r2SCAN+rVV10 gives a Re(Sb) center in antimonselite (Sb2Se3) (Wyckoff 4c, CN = 5 (Se), d_avg = 2.84 Å) (remark: this charge state isn't settled) a nearest-neighbour Re–Se distance, charge state 0 of 2.39 Å, an off-centre displacement of the Re atom at charge 0 of 0.31 Å, a nearest-neighbour Re–Se distance, charge state -1 of 2.41 Å and an off-centre displacement of the Re atom at charge -1 of 0.27 Å.

DFT-r2SCAN gives Re on Zn's site in MgZn3Se4 (P-43m) (an ordered alloy) a nearest-neighbour Re–Se distance, charge state -1 of 2.52 Å and an off-centre displacement of the Re atom at charge -1 of 0.53 Å.